Calculated properties

With PBE0-D3(BJ), we obtain for gaseous SnMe(NMe2)3 a total dipole moment of 1.13 D, an energy of the highest occupied molecular orbital of -5.62 eV, a computed ε_LUMO − ε_HOMO of 5.24 eV, a zero-point energy (ZPE) of 736.8 kJ/mol, a standard-state entropy at 298 K of 565 J/(mol K) and a strongest IR band position (harmonic) of 2946 cm⁻¹.

Calculations on a free-standing (010) film of 6 cation layers cut from polar orthorhombic (Pca21) HfO2 (polar axis c, at +3% biaxial strain, bare) with HSE06 on r2SCAN+rVV10 geometries (remark: not checked against measurements) yield a bulk energy change from the unstrained monoclinic (P21/c) phase to the parent crystal at the slab's strain of 136.6 meV per cation.

With rev-vdW-DF2 on r2SCAN+rVV10 geometries, we obtain for one Mg atom on a substrate-free 1T-ZrS2 single layer with an isolated S vacancy in the upper atomic plane of S (remark: not checked against measurements) an Ea for penetration of the sheet from above, from the landing site of 2.05 eV and an energy barrier for penetration through the sheet from below, measured from the landing site of 1.96 eV.

With rev-vdW-DF2, we obtain for pseudomorphic V on Au(100) (remark: the same calculation in r2SCAN+rVV10 missed its lab check on wetting) a formation energy per atom of monolayer 1 relative to the unstrained bulk metal (negative = wetting) of 1.18 eV, a change in surface energy on adding the first monolayer, relative to the bulk metal of 2.20 J/m2 and a burial energy per atom of the first monolayer, below the substrate's top layer of -1.18 eV.

Calculations on an In atom (bonded to 6 O; 3.05 Å from the defect) at interstitial H (charge +1; as a hydroxyl; nearest metals Zn at 2.4 Å, Ga at 2.5 Å, In at 2.8 Å, In at 2.9 Å and Zn at 2.9 Å) in amorphous InGaZnO4 with LAK on r2SCAN geometries (remark: such values missed their lab check, which had only other elements; a learned potential made the glass; includes a lasting rearrangement of the glass; the sign means little, as η is near 1) yield a C_Q(¹¹⁵In) of -134 MHz.

With rev-vdW-DF2//r2SCAN+rVV10, we obtain for the reaction Ru(dmbd)(CO)3 → Ru(CO)3* + dmbd* (Ru(dmbd)(CO)3 = tricarbonyl(2,3-dimethylbutadiene)ruthenium) at a full inhibitor layer of trimethoxy(propyl)silane (bound by Si(nPr)(OMe)3 → SiC5H13O2* + CH3O*; 1.7 per nm²), less one molecule per cell, on bare (100) face of TiN (1.78 nm² periodic slab model) (remark: not checked against measurements; its electronic state is in doubt) a reaction energy with the products still adsorbed, referenced to the separated reactants of -1.63 eV.

With r2SCAN+rVV10, we obtain for ZB GaN containing 8.33% lutetium (cation basis) (no applied stress, one SQS realization with cell contents Ga44Lu4N48) (remark: not checked against measurements) an a-axis lattice constant of 4.540 Å.

Calculations on gaseous PhEt (10 Pa in 100 Pa of N2, PhEt: ethylbenzene) with unimolecular rate theory on ωB97M(2)//PBE0-D3(BJ) (remark: the same calculation in ωB97M-V missed its lab check on main-group rates; faster routes may be missing) yield a log k upper limit (base 10, k in s⁻¹) for total one-step unimolecular decomposition at 100 °C of -28.3, a log k upper limit (base 10, k in s⁻¹) for total one-step unimolecular decomposition at 200 °C of -18.4, a log k upper limit (base 10, k in s⁻¹) for total one-step unimolecular decomposition at 300 °C of -11.9, a log k upper limit (base 10, k in s⁻¹) for total one-step unimolecular decomposition at 400 °C of -7.3 and a lower bound on decomposition temperature T_dec, defined by a total one-step unimolecular rate of 0.01 s⁻¹ of 570 °C.